Calculated properties

Calculations on MoCl5 adsorbed on a full inhibitor layer of (dimethylamino)trimethylsilane (bound by SiMe3(NMe2) → SiC5H14N* + ½ H2; 2.0 per nm²) on Mo(110) (clean surface) (lateral cell area: 1.54 nm²) with rev-vdW-DF2//r2SCAN+rVV10 (remark: not checked against measurements; the inhibitors move aside, over an unknown barrier) yield a molecular adsorption energy (negative if bound) of -2.94 eV.
Calculations on B3V2 (Cmcm) (single-crystalline, (011) top surface, in-plane current with I ⟂ [100], specularity parameter p = 0 at all surfaces) with r2SCAN + a Boltzmann size-effect model (remark: not checked against measurements; its bulk resistivity comes from a calculation that missed its lab check) yield a thin-film resistivity at 295 K (5 nm thick) of 30.0 μΩ cm, a thin-film resistivity at 295 K (10 nm thick) of 23.2 μΩ cm and a thin-film resistivity at 295 K (20 nm thick) of 19.7 μΩ cm.